When the Al2 Pt1 Ta1 (010) surface in Pmc21, No. 26 (d_slab = 11.3 Å) is calculated with r2SCAN, the computed bandgap energy is 0.00 eV.
We ran PBE on Na1 Pd3 in I4/mmm, No. 139 (remark: doubtful) and found that its DOS within ~0.4 eV of E_F is 0.902 states/eV per atom.
When a (0001) slab of Zr (t ≈ 13 Å, outermost Zr atoms replaced with Sc) is calculated with PBEsol, the DOS within ~0.2 eV of E_F is 1.239 states/eV per atom.
When the Co1 Pd1 (11-20) surface in P-6m2, No. 187 (d_slab = 5.3 Å) is calculated with PBEsol, the net spin moment is 1.16 Bohr magnetons per atom.
We ran PBE on Al substituting for Ge in GeSi2N4 in Imma (1 in 4) (remark: doubtful: it includes the strain energy of another functional's geometry) and found that its energy of substitution is -1.61 eV.
In experiments on B6P (R-3m), the band gap is 3.3 eV (300 K, indirect). We ran SCAN on B6P in R-3m and found that its computed bandgap energy is 2.69 eV.
When Cu3In2AlO6 in C2/m is calculated with PBE, the unit-cell parameter a is 11.71 Å, the lattice parameter b is 3.185 Å and the c is 9.515 Å.
We ran r2SCAN on PdNiGeSi in Pm and found that its DOS within ~0.4 eV of E_F is 0.280 states/eV per atom.
When Al1 Ga1 In2 P4 in Pm, No. 6 is calculated with PBE, the hole effective mass m_h* harmonically averaged over directions is 0.220 m₀.
When Bi3 Sb1 Te6 in Cm, No. 8 is calculated with PBE+D3(BJ), the average volume per atom is 32.9 Å³ per atom.
We ran PBE on a (110) film of CdTe (about 9 Å thick) and found that its electron affinity is 3.92 eV.
When a 2D slab of Ge1 S1 Te3 in Cm, No. 8 (thickness 1 layer) is calculated with rev-vdW-DF2 (remark: doubtful), the workfunction is 5.11 eV.